Simulation summary

diamond-cubic Ge (space group Fd-3m), Hf on Ge's site, neutral, Hf relaxed off the site, like an interstitial beside a vacancy; r2SCAN + T-matrix (remark: not checked against measurements; rough, as its electronic state depends on the k-points); frequency of the lowest phonon-scattering resonance, sharp or broad, determined from scattering phase shifts 1.2 THz
intermetallic Sc$_{2}$Al (space group P6$_{3}$/mmc, #194), atomic site-swapping disorder, long-range order parameter S = 0.76, with 1 fully ordered and 0 fully disordered; r2SCAN on PBEsol geometries; Fermi-level DOS per atom 0.99 states/(eV atom); excess energy per atom over the defect-free crystal 0.086 eV/atom
a 4-atom Sn cluster on α-cristobalite SiO2(101) with 2.4 OSiMe3 and 2.4 OH per nm², lowest form found, unreacted with the surface; HSE06+D3(BJ)//r2SCAN+rVV10 (remark: the same calculation in r2SCAN+rVV10 missed its lab check; may include a change of the surface itself); per-atom atomization energy of the supported cluster, to free atoms and the bare surface 2.46 eV; reaction energy for dissociation into adsorbed fragments of 2 and 2 atoms 3.23 eV
Br/W(110) with 10.6 Br atoms nm⁻² adsorbed on the originally clean surface, removal of one surface atom as WBr5(g), 0.85 nm^2 surface supercell; rev-vdW-DF2//r2SCAN+rVV10 (remark: not checked against measurements; an upper bound); ΔE$_{rem}$ (minimum over sites found, any ligands supplied by the surface) 5.33 eV
wurtzite aluminum nitride, Y–Sc complex (Y$_\text{Al}$–Sc$_\text{Al}$), charge -1, spin 1/2, about C1 symmetry, nucleus: Al with 4 N at 1.85 to 1.90 Å, 3.16 Å from the atom with the most spin; r2SCAN on HSE06 geometries (remark: the isotropic part lacks core polarization); isotropic ²⁷Al HFCC 25.9 MHz; axial part b of the aluminum-27 hyperfine interaction (A∥ = A$_{iso}$ + 2b) 0.94 MHz
monoclinic HfO2 (space group P21/c), Ca on Hf's site next to Si on Hf's site, charge -1, spin 1/2, about C1 symmetry, nucleus: O with 1 Si at 1.73 Å, 1 Hf at 2.24 Å and 1 Ca at 2.78 Å, with the most spin; PBEsol on HSE06 geometries (remark: this charge is never the stable one); ¹⁷O hyperfine coupling (A$_{xx}$ + A$_{yy}$ + A$_{zz}$)/3 -47.7 MHz; A$_{dip}$(¹⁷O) (A∥ = A$_{iso}$ + 2A_dip) -71.3 MHz; electric quadrupole interaction constant eQV_zz/h of O-17 7.31 MHz; atomic spin population (Voronoi partitioning) 0.452 electrons
α-Al2O3 (space group R-3c), S on O's site, charge +1, spin 1/2, about C2 symmetry; HSE (remark: this charge is never the stable one); summed spin population Σρ(Al) 0.03 electrons; summed spin population Σρ(O) 0.33 electrons; summed spin population Σρ(S) 0.64 electrons
wurtzite GaN (space group P63mc), Be on Ga's site next to P on N's site, charge +1, C1 symmetry, local vibrational mode: the 6th highest of 8, in a phonon gap; r²SCAN; vibration angle of the defect's Be atom with respect to the c-axis 78 °
the transition state for diffusion of H into the Pd(111) surface, the most weakly bound atom of an adsorbed layer of 10.1 H atoms/nm² (6 per cell), with the others left on the surface, between its most stable site on the surface and that up to 2.15 Å deep; rev-vdW-DF2; lower transverse-mode frequency of hydrogen in the rigid-lattice approximation 1425 cm^-1; higher of the two H vibrational frequencies perpendicular to the path (host atoms fixed) 1436 cm^-1
SiH$_{2}$I$_{2}$ on Si-terminated IrSi(011) (cell axes b < a < c) pre-covered with 8.3 I/nm², cell cross-section 1.57 nm^2; r2SCAN+rVV10//rev-vdW-DF2 (remark: the same calculation in rev-vdW-DF2 missed its lab check on clean surfaces); adsorbate binding energy (negative = attractive) -0.61 eV
2H-molybdenum(IV) sulfide (space group P6$_{3}$/mmc, #194), C–C complex (C$_\text{S}$–C$_\text{S}$), 2H polytype at the experimental lattice, D3h defect in the 0 charge state; GGA-PBEsol; C–C bond length at the defect 1.693 Å
(0001) surface of β-Si$_{3}$N$_{4}$ covered with 6.0 F/nm² and 6.0 NH/nm², ligand transfer F* + Hacac → acac* + HF, which hands acac to a top Si atom (originally bonded to 3 N and 1 F), 1.50 nm^2 surface supercell; rev-vdW-DF2//r2SCAN+rVV10 (remark: not checked against measurements); reactant adsorption energy before reaction (negative means binding) -0.46 eV; reaction energy from the separated reactants to the separated products 0.61 eV; energy change from the separated reactants to the products as adsorbed, desorption not included 0.39 eV; desorption energy of the product molecule 0.22 eV
SiHCl$_{3}$ on Si-terminated tetragonal MoSi$_{2}$(112) with 19.4 preadsorbed Mo atoms per nm², cell cross-section 1.24 nm^2; optB88-vdW//rev-vdW-DF2 (remark: the same calculation in rev-vdW-DF2 missed its lab check on clean surfaces; an adsorbed state may be short-lived; it may split as it lands); adsorbate binding energy (negative = attractive) -1.22 eV
Ir(1,5-cyclooctadiene)* → Ir* + 1,5-cyclooctadiene* on the Ir(100) surface, cod: 1,5-cyclooctadiene; rev-vdW-DF2 (remark: this method missed its lab check; a much lower path may exist; no saddle was found on the path); activation energy along the proposed path, from the adsorbed reactant 1.41 eV
Ni(111) with 1.2×10¹⁴ F/cm² on its terrace, etch step *Ni + *F → NiF(g) (the Ni is an adatom, and takes F from the terrace), 0.83 nm^2 surface supercell; RPBE//r2SCAN+rVV10 (remark: not checked against measurements; a higher saddle may lie on the way; the open-shell product is less sure); highest overall barrier between any state and a later state, with the desorption step counted 2.43 eV
SiH$_{3}$Cl* → SiH$_{2}$Cl* + H* on Si-terminated RhSi(011) (MnP type, b < a < c) with 15.2 F nm⁻² preadsorbed, cell cross-section 1.58 nm^2; harmonic transition-state theory on RPBE//rev-vdW-DF2 (remark: the surface itself rearranges; the layer rearranges into a lower form than its reference; an adsorbed state may be short-lived; the layer has a lower arrangement that the search missed; counts from the reactant's rearranged layer; the top may be too high, as its layer is in a higher form than the reactant's; may include a further rebuilding of the surface; the layer is metastable; a lower path, on which other bonds change too, may exist; only an estimate, as no saddle converged; may be too fast, as any rise to the separated fragments isn't counted; a reactant or product has no intact minimum; the reactant is unbound in this method, so this means little); lg(k$_{fwd}$/s⁻¹) at 200 °C -23.6; lg(k$_{fwd}$/s⁻¹) at 300 °C -17.7; lg(k$_{fwd}$/s⁻¹) at 400 °C -13.6
diffusion of the interstitial F in bulk L12 Al3Sc; r²SCAN (remark: not checked against measurements); activation barrier for migration 0.59 eV
amorphous In-Ga mixed oxide with a molar In-to-Ga ratio of 1:5, O atom (bonded to 1 In and 3 Ga; to 1 In and 2 Ga without the defect; 2.97 Å from the defect) at interstitial H (charge -1; as a hydroxyl; nearest metals Ga at 2.3 Å, Ga at 2.5 Å, Ga at 2.6 Å, Ga at 2.7 Å and Ga at 2.9 Å); r²SCAN (remark: not checked against measurements; a learned potential made the glass; metals trap two of the electrons, and in HSE06 such forms are almost never as stable as charge +1; includes a lasting rearrangement of the glass; without the cell's charged background, about 0.2 eV higher per unit of positive charge; with the core hole its sign may differ); initial-state O 1s core-level shift (CLS) from the mean O binding energy in the defect-free film 0.23 eV; initial-state O 1s core-level shift (CLS) from the same atom's binding energy in the pristine structure 0.23 eV
IrAl (space group Pm-3m), Hf on Ir's site; RPBE on r2SCAN geometries (remark: not checked against measurements; may not be converged with the cell's size); dissolution energy of Hf with elemental bulk Hf and Ir as reference states 2.67 eV
a-InGaZnO (In:Ga:Zn = 1:2:1), In atom (bonded to 6 O; to 5 O without the defect; 3.02 Å from the defect) at interstitial H (charge -1; as a hydroxyl; nearest metals Ga at 2.5 Å, In at 2.7 Å, In at 3.0 Å, Ga at 3.1 Å and Zn at 3.1 Å); LAK on r2SCAN geometries (remark: such values missed their lab check, which had only other elements; a learned potential made the glass; it may ionize in a larger cell; metals trap two of the electrons, and in HSE06 such forms are almost never as stable as charge +1); C_Q(¹¹⁵In) -299 MHz
Al(CH$_{3}$)$_{2}$Cl$_{2}$* → Al(CH$_{3}$)Cl$_{2}$* + CH$_{3}$* on the Al/Cu-terminated θ-CuAl$_{2}$(101) surface; rev-vdW-DF2 (remark: this method puts whole depositions too far uphill); reaction energy E$_{rxn}$, non-interacting separate adsorbates -0.38 eV
amorphous In-Ga oxide (In:Ga = 1:1), O atom (bonded to 3 In and 1 Ga; 3.72 Å from the defect) at an O vacancy (charge +2; the missing O was bonded to 3 In and 1 Ga; nearest metals In at 2.3 Å, Ga at 2.4 Å, In at 2.6 Å, In at 2.8 Å and In at 3.8 Å); r²SCAN (remark: such values missed their lab check; a learned potential made the glass); C_Q(¹⁷O) 4.13 MHz; electric-field-gradient (EFG) asymmetry η 0.67
4H-silicon carbide, Ni in an interstitial position (Ni$_\text{i}$), 4H, charge state +1, 1 unpaired electron(s), free-carrier–phonon scattering omitted, defect density 1e20 cm⁻³, orientationally averaged; r2SCAN + T-matrix and Boltzmann transport (remark: this method missed its lab check on dopants that give free carriers; the defect's scattering is probably a little low; leaves out scattering by the defect's spin or reorientation; rough, as its electronic state depends on the k-points); lattice thermal conductivity κ$_{L}$ at 300 K with the defect modeled as a massless force-constant perturbation 254 W/mK
CH3 adsorbed on Si-terminated C54-TiSi2(111) precovered with 5.9 I per nm², 1.36 nm² cell; rev-vdW-DF2 (remark: the layer has a lower arrangement that the search missed); q$_{Bader}$(ads) -0.62 e; work function shift upon adsorption -0.02 eV; highest unscaled harmonic adsorbate frequency ω$_{max}$ 3034 cm^-1
the reaction O2* → 2 O* on Ru(10-15) precovered with 0.6 cymene per nm², 1.69 nm² cell, cymene: p-cymene; harmonic transition-state theory on RPBE//rev-vdW-DF2 (remark: an adsorbed state may be short-lived; it may split as it lands; the search may have missed a lower arrangement of the layer); lg(k$_{fwd}$/s⁻¹) at 200 °C 11.1; lg(k$_{fwd}$/s⁻¹) at 300 °C 11.4; lg(k$_{fwd}$/s⁻¹) at 400 °C 11.7
SiO$_{2}$ layer on Si$_{0.5}$Ge$_{0.5}$(001) strained to match silicon in-plane, Si dangling bond (backed by two Si and one Ge, a centre of the Pb family) near the interface, 0.9 Å into the Si0.5Ge0.5 from interface 1, total charge 0, reaction: Si• + HF → Si-F + H; RPBE (remark: one path at one site in one model; the released atom ends up bonded, not free; an end point may not be fully relaxed; the path dips below its end; not checked against measurements); energy change from the isolated neutral dangling bond and gaseous HF to the final state 0.17 eV
gas-phase adduct of Mo(NH$_{2}$)$_{2}$Cl$_{2}$ with NH$_{3}$ preceding protonolysis to Mo(NH$_{2}$)$_{3}$Cl and HCl, triplet state; PW6B95-D3(BJ)//ωB97X-D3(BJ) (remark: not checked against measurements); H(298 K) − ΣH(free reactants, 298 K) -115.3 kJ mol⁻¹
single layer SnSiTe$_{2}$ of SnS type (upper: Si and Te, lower: Sn and Te), in a form that is relaxed from a start with the two planes slid opposite ways, and the metals close together between the chalcogens, on the polar form's lattice; r²SCAN (remark: not checked against measurements; the gap closes away from the polar form, so it's sensitive to the k-mesh); total-energy difference E − E(polar) -325.07 meV per 4-atom cell
amorphous Ga-Zn mixed oxide with a molar Ga-to-Zn ratio of 5:1, O atom (bonded to 3 Ga and 1 Zn at 1.86 to 2.23 Å), pristine, quenched model 3; HSE06 on r2SCAN geometries (remark: such values missed their lab check; a learned potential made the glass); C_Q(¹⁷O) 3.55 MHz
a-InGaZnO (In:Ga:Zn = 3:1:1), In atom (bonded to 5 O at 2.08 to 2.30 Å), pristine, quenched model 8; HSE06 on r2SCAN geometries (remark: such values missed their lab check, which had only other elements; a learned potential made the glass); C_Q(¹¹⁵In) -263 MHz
a-Al$_{2}$SiO$_{5}$, one Kr atom, at one cell's bottleneck, in a ring of 3 Al, 4 Si and 7 O atoms, centred 0.95 Å from the nearest atom of the undisturbed glass, closest contact Kr to Al 2.56 Å, at the transition state; r2SCAN+rVV10 (remark: a learned potential made the glass; bonds of the glass change); Bader topological charge of Kr 0.00 e; max. atomic displ. (host atoms) 2.00 Å; glass strain energy 2.65 eV; locked-in strain energy following removal of the guest species 0.17 eV
the aqueous reaction CH3C(O)OOH + SiF3(Ge(GeH3)3) → CH3COOH + SiF3(OGe(GeH3)3), undissociated molecules at 1 mol/L in pure water, no explicit solvent; ωB97M-V/C-PCM//B3LYP-D4 (remark: checked against only a few measurements); ΔG at 25 °C -449.4 kJ mol⁻¹